Compound & Space group & Case & Method & Remark & Result \\
\hline
Ba1 La2 Se3 & P-3m1, no. 164 & - & DFT (r2SCAN) & - & lowest zone-center optical phonon frequency (negative if imaginary) 73.02 cm⁻¹ \\
MoSiC2 & P-4m2 & at 5 GPa & DFT (r2SCAN) & - & unit-cell edge length a 3.104 angstrom; c-axis lattice parameter 4.772 angstrom; ρ$_{calc}$ 5.348 g/cm³; nearest-neighbor distance averaged over all atoms 1.924 angstrom; minimum first-shell distance around C 1.889 angstrom; longest center-to-vertex distance in the C coordination polyhedron 2.030 angstrom \\
Nb3 Se2 & I4/mmm, no. 139 & - & rev-vdW-DF2 & - & E$_{form}$ -0.62 eV atom⁻¹ \\
ordered Zr$_{1.5}$Ti$_{0.5}$CSn & P3m1, no. 156 & - & PBEsol+DMFT & - & maximum long-time d-shell magnetic moment in the paramagnetic phase 0.085 μ_B; largest instantaneous d-shell moment m$_{inst}$ 1.560 μ_B; m*/m$_{band}$ 1.036 \\
La4As2SbBi & P2/m & - & PET-OMAD-S (machine-learned potential) & - & E$_{form}$ -1.17 eV atom⁻¹ \\
Na2SrBe2F8 & R-3m & - & r2SCAN0 & - & calculated energy gap 10.68 eV \\
Na5BiO5 & C2/m & - & DFT-LDA & doubtful: it includes the strain energy of another functional's geometry & E$_{form}$ -1.64 eV atom⁻¹ \\
beta-acetonitrile (C2H3N) & Cmc21 & at 4 GPa & HSE06+D3 & - & longest center-to-vertex distance in the N coordination polyhedron 1.153 angstrom; ΔV/V$_{0}$ -19.34 % \\
Mo1 S1 Sc2 & R-3m, no. 166 & - & hybrid DFT (HSE06) & - & E$_{form}$ -0.70 eV atom⁻¹ \\
SrHfP2O8 & P-3m1 & - & LDA+U & - & calculated direct band gap 4.204 eV \\
Cu1 O1 & P4$_{2}$/mmc, no. 131 & +1.5% (110) biaxial strain & PBEsol+DMFT & - & maximum long-time d-shell magnetic moment in the paramagnetic phase 0.833 μ_B; largest instantaneous d-shell moment m$_{inst}$ 0.937 μ_B \\
Al3 Ca2 Mg1 Pd4 & P-4m2, no. 115 & - & DFT (r2SCAN) & - & E$_{form}$ -0.77 eV atom⁻¹ \\
K1 O2 Pr1 & R-3m, no. 166 & - & DFT (PBEsol) & - & total magnetic moment per atom 0.50 μB/atom \\
Cd2 Fe5 Ga1 & P4/mmm, no. 123 & - & DFT (PBEsol) & - & volume per atom 13.5 Å³ per atom \\
Al1 O8 Ta2 Ti1 & I-4, no. 82 & at the lattice parameters of YAlTa$_{2}$O$_{8}$ & DFT (PBEsol) & - & largest on-site spin moment 0.642 μ_B \\
Bi1 Hf2 K1 O6 & R3, no. 146 & - & hybrid DFT (HSE06) & - & calculated energy gap 4.95 eV \\
Cd1 Cl6 Ge1 & R-3, no. 148 & - & hybrid DFT (HSE06) & - & ρ$_{calc}$ 3.479 g/cm³; nearest-neighbor distance averaged over all atoms 2.351 angstrom; unit-cell edge length a 6.239 angstrom; c-axis lattice parameter 16.90 angstrom; ⟨d$_{NN}$⟩ (Ge site, 6-fold coordination) 2.305 angstrom \\
Cu5 V1 & Cmmm, no. 65 & - & PET-OMat-S (machine-learned potential) & - & volume per atom 12.3 Å³ per atom \\
SrCaNi2Al6 & Amm2 & - & PET-OMat-S (machine-learned potential) & - & volume per atom 19.3 Å³ per atom \\
ordered Mg$_{0.25}$Cd$_{0.75}$S$_{0.5}$Se$_{0.5}$ & R3m, no. 160 & - & TPSSh & - & calculated energy gap 0.88 eV \\
F3 In1 Nb1 & Pm-3m, no. 221 & - & DFT (r2SCAN) & doubtful: a missing or small moment may come from starting with too little spin, or none & DOS within ~0.4 eV of E$_{F}$ 1.125 states/eV per atom \\
Ag2 O3 & Fdd2, no. 43 & +2% (100) biaxial strain & evGW@r2SCAN & - & calculated direct band gap 1.578 eV \\
Hf9Ta2NbO3 & P-3m1 & -0.75% uniaxial strain along [0001] & PBEsol+DMFT & - & maximum long-time d-shell magnetic moment in the paramagnetic phase 0.129 μ_B; largest instantaneous d-shell moment m$_{inst}$ 1.747 μ_B; m*/m$_{band}$ 1.018 \\
Co1 Ga4 Mn3 & P4/mmm, no. 123 & - & DFT (PBEsol) & - & total magnetic moment per atom 0.89 μB/atom \\
Ge5 Ni4 V2 & Ibam, no. 72 & - & DFT (r2SCAN) & - & unit-cell edge length a 6.981 angstrom; cell parameter along the b axis 16.99 angstrom; c-axis lattice parameter 5.050 angstrom; ρ$_{calc}$ 7.758 g/cm³; nearest-neighbor distance averaged over all atoms 2.398 angstrom; minimum first-shell distance around Ge 2.336 angstrom \\
C$_{8}$H$_{6}$N$_{2}$O$_{2}$Se$_{4}$ & P-1, no. 2 & +1.6% equibiaxial strain in (100), other strain components zero & HSE06+D3(BJ) & - & calculated energy gap 1.39 eV \\
C$_{16}$H$_{10}$ZnN$_{4}$S$_{4}$ & C2, no. 5 & +2% (010) biaxial strain & HSE06+D3(BJ) & - & calculated direct band gap 3.701 eV; directionally averaged hole effective mass (harmonic mean) 3.954 m_0 \\
CsCl-type CoSi & Pm-3m, no. 221 & +1.6% uniaxial deformation along [001], cell otherwise fixed & N12 & - & total magnetic moment per atom 0.25 μB/atom \\
Cd1 Hg4 Mg1 S6 & Cm, no. 8 & - & hybrid DFT (HSE06) & - & unit-cell edge length a 7.199 angstrom; cell parameter along the b axis 12.47 angstrom; c-axis lattice parameter 6.787 angstrom; ρ$_{calc}$ 6.167 g/cm³; nearest-neighbor distance averaged over all atoms 2.515 angstrom; ∠(a, c) of the conventional cell 90.01 degrees \\
27H-SiC & - & +0.5% strain applied along the [11-20] axis & EDIP (force field) & - & strain energy 0.306 meV per atom; σ$_{uniaxial}$ (tensile > 0) 1.896 GPa \\
Al5 In2 P5 Sb2 & R3m, no. 160 & +3% strain applied along the [11-20] axis & hybrid DFT (HSE06) & - & calculated direct band gap 0.965 eV; strain energy 6.787 meV per atom; σ$_{uniaxial}$ (tensile > 0) 2.972 GPa \\
Al1 C2 Hf4 Se1 & P-6m2, no. 187 & -0.75% (0001) biaxial strain & PET-MAD-S 1.6 (machine-learned potential) & - & strain energy 1.668 meV per atom; ⟨σ$_{∥}$⟩ (tension positive) -2.246 GPa \\